DFT results

* hexagonal K5SeCl3 (P-62m): DFT-LDA lattice parameter a 9.810 Å, cell length c 4.355 Å, density 1.742 g/cm³, ⟨d_NN⟩ 2.972 Å
* ZrPtS4, two-dimensional crystal, +1.6% uniaxial strain along the shortest lattice vector: DFT (PBE) lattice parameter a 3.690 Å, cell parameter along the b axis 5.936 Å, ⟨d_NN⟩ 2.464 Å, height difference Δz between the highest and lowest atoms 2.962 Å, minimum distance from Zr to its nearest neighbors 2.576 Å, longest Zr–X distance (X = first-shell neighbor) 2.577 Å